HfZrO (P3m1), +3.6% shear strain between [0001] and [1-100] / r²SCAN / mean distance to the nearest neighbour: 2.290 Å / shortest distance from Zr to its first shell of neighbours: 2.317 Å / longest distance from Zr to its first shell of neighbours: 2.371 Å
ordered MgS0.6Se0.2Te0.2 (Imm2, No. 44), +2.25% shear deformation between [100] and [010] / r²SCAN / mean distance to the nearest neighbour: 2.513 Å / shortest distance from Te to its first shell of neighbours: 2.736 Å / longest distance from Te to its first shell of neighbours: 2.736 Å
Ga3Hf2Zr (Cmmm, No. 65), (001) biaxial strain, ε∥ = +2.25%, ε⊥ = 0 / r²SCAN / mean distance to the nearest neighbour: 2.951 Å / shortest distance from Zr to its first shell of neighbours: 2.965 Å / longest distance from Zr to its first shell of neighbours: 3.083 Å
CHf3O2 (I4/mmm, No. 139) / r²SCAN / mean distance to the nearest neighbour: 2.221 Å / lattice constant a: 3.234 Å
Al2Ga3Sc (P-3m1, No. 164), in the YGa3Al2 lattice / r²SCAN / mean distance to the nearest neighbour: 2.742 Å / mean distance from the Sc site to its 14 nearest neighbours: 3.122 Å
ordered Mg0.2Cd0.8O (I4/m, No. 87), (100) biaxial strain, ε∥ = +2%, ε⊥ = 0 / HSE06 / mean distance to the nearest neighbour: 2.242 Å / shortest distance from O to its first shell of neighbours: 2.168 Å / longest distance from O to its first shell of neighbours: 2.524 Å
CrNi4 (I4/m), on the lattice of WNi4 / r²SCAN / mean distance to the nearest neighbour: 2.495 Å / mean distance from the Cr site to its 12 nearest neighbours: 2.515 Å
ordered Cs1.5Rb0.5N3Br (P4, No. 75), in the Cs3RbN6I2 lattice / r²SCAN / mean distance to the nearest neighbour: 2.327 Å / mean distance from the Br site to its 18 nearest neighbours: 4.187 Å
Si2N2O (Cmc21), +1.6% biaxial strain in the (100) plane, other dimensions held / r²SCAN / mean distance to the nearest neighbour: 1.671 Å / shortest distance from Si to its first shell of neighbours: 1.627 Å / longest distance from Si to its first shell of neighbours: 1.743 Å
KMgO2Rb (I4mm, No. 107), in the RbKCdO2 lattice / r²SCAN / mean distance to the nearest neighbour: 2.228 Å / mean distance from the Mg site to its 2 nearest neighbours: 1.827 Å
GeMg2N4Pb (Pmn21, No. 31), in the Mg2SnGeN4 lattice / r²SCAN / mean distance to the nearest neighbour: 1.932 Å / mean distance from the Pb site to its 4 nearest neighbours: 2.167 Å
ordered K0.4Li0.6I (C2/m, No. 12), +3.6% shear deformation between [001] and [010] / HSE06 / mean distance to the nearest neighbour: 2.938 Å / shortest distance from Li to its first shell of neighbours: 2.733 Å / longest distance from Li to its first shell of neighbours: 3.153 Å
AlZn2 (Cmmm, No. 65), in the Ag2Al lattice / r²SCAN / mean distance to the nearest neighbour: 2.805 Å / mean distance from the Zn site to its 12 nearest neighbours: 2.857 Å
Ag4NiSn (C2/m, No. 12), in the PdAg4Sn lattice / r²SCAN / mean distance to the nearest neighbour: 2.764 Å / mean distance from the Ni site to its 12 nearest neighbours: 2.895 Å
AgF2H (P63/mmc), +1.5% shear strain between [1-100] and [0001] / r²SCAN / mean distance to the nearest neighbour: 1.466 Å / shortest distance from H to its first shell of neighbours: 1.135 Å / longest distance from H to its first shell of neighbours: 1.135 Å
AsNa3Sb2Sr3 (P-62m, No. 189), in the Na3Ba3AsSb2 lattice / HSE06 / mean distance to the nearest neighbour: 3.265 Å / mean distance from the Sr site to its 11 nearest neighbours: 3.723 Å
ordered InP0.25Sb0.75 (R3m, No. 160), (0001) biaxial strain, ε∥ = -4.5%, ε⊥ = 0 / r²SCAN / mean distance to the nearest neighbour: 2.654 Å / shortest distance from Sb to its first shell of neighbours: 2.720 Å / longest distance from Sb to its first shell of neighbours: 2.781 Å
Cd7Sn (Fm-3m, No. 225), in the Ag7Sn lattice / r²SCAN / mean distance to the nearest neighbour: 2.941 Å / mean distance from the Cd site to its 12 nearest neighbours: 2.941 Å
Co3Al2Ge2 (Immm), on the lattice of Co3Ga2Ge2 / r²SCAN / mean distance to the nearest neighbour: 2.387 Å / mean distance from the Al site to its 12 nearest neighbours: 2.646 Å
Al9LaSr2 (R-3m, No. 166), in the Ca2LaAl9 lattice / r²SCAN / mean distance to the nearest neighbour: 2.833 Å / mean distance from the Sr site to its 16 nearest neighbours: 3.379 Å
C4Hf2TaV (Cmmm, No. 65), in the Hf2TaNbC4 lattice / r²SCAN / mean distance to the nearest neighbour: 2.267 Å / mean distance from the V site to its 6 nearest neighbours: 2.264 Å
HfO8Pb2Si (I-4m2, No. 119), in the HfSn2SiO8 lattice / PBEsol / mean distance to the nearest neighbour: 1.852 Å / mean distance from the Pb site to its first shell of neighbours: 2.138 Å
BHf2Ru6 (Fm-3m, No. 225), in the Nb2Ru6B lattice / r²SCAN / mean distance to the nearest neighbour: 2.226 Å / mean distance from the Hf site to its 12 nearest neighbours: 2.795 Å
c-Zr3N4 (I-43d), +1% biaxial strain in the (110) plane, other dimensions held / HSE06 / mean distance to the nearest neighbour: 2.202 Å / shortest distance from N to its first shell of neighbours: 2.202 Å / longest distance from N to its first shell of neighbours: 2.682 Å
N2Zn (C2/m, No. 12), in the HgN2 lattice / r²SCAN / mean distance to the nearest neighbour: 1.870 Å
Al3As2Bi5In4 (R3m, No. 160), in the In4Al3As2Sb5 lattice / r²SCAN / mean distance to the nearest neighbour: 2.663 Å / mean distance from the Bi site to its 4 nearest neighbours: 2.762 Å
PbRb2Sb2 (Ibam, No. 72), in the Cs2PbSb2 lattice / r²SCAN / mean distance to the nearest neighbour: 3.343 Å / mean distance from the Rb site to its 8 nearest neighbours: 4.031 Å
Al4As3In2N3 (P3m1, No. 156), in the Ga2Al4N3As3 lattice / r²SCAN / mean distance to the nearest neighbour: 2.080 Å / mean distance from the In site to its first shell of neighbours: 2.135 Å
La2MgO6Si (C2/m, No. 12), in the MgLa2TiO6 lattice / r²SCAN / mean distance to the nearest neighbour: 1.997 Å / mean distance from the Si site to its 6 nearest neighbours: 1.840 Å
Ta2W2Cu (C2/m), on the lattice of Ta2W2Mo / r²SCAN / mean distance to the nearest neighbour: 2.733 Å / mean distance from the Cu site to its 8 nearest neighbours: 2.784 Å
ordered Mg0.5Zn0.5Se (R-3m, No. 166), (0001) biaxial strain, ε∥ = +2%, ε⊥ = 0 / PBEsol / mean distance to the nearest neighbour: 2.701 Å / shortest distance from Mg to its first shell of neighbours: 2.758 Å / longest distance from Mg to its first shell of neighbours: 2.758 Å
Au2HgS3SiTe (Cm, No. 8), (001) biaxial strain, ε∥ = +2.25%, ε⊥ = 0 / r²SCAN / mean distance to the nearest neighbour: 2.314 Å / shortest distance from Te to its first shell of neighbours: 2.557 Å / longest distance from Te to its first shell of neighbours: 3.080 Å